* amorphous Ga-Zn oxide (Ga:Zn = 5:1), Ga atom (neighbours O at 1.84, 1.84 and 1.88 Å; H at 1.55 Å; nearest metal Zn at 3.01 Å; 1.55 Å from the defect) at an O vacancy with one H 3.9 Å away (charge -1; as H on metal; the missing O was bonded to 2 Ga and 2 Zn; the metals nearest to the vacant site are Ga at 1.4 Å, Ga at 1.7 Å, Ga at 2.1 Å, Ga at 3.0 Å and Ga at 3.6 Å): HSE06 ΔSCF on r²SCAN geometries (remark: not checked against measurements; a learned potential made the glass; metals trap two of the electrons; without the cell's charged background, about 0.2 eV higher per unit of positive charge) Ga 2p core-level binding energy shift relative to the Ga average in the defect-free film -0.34 eV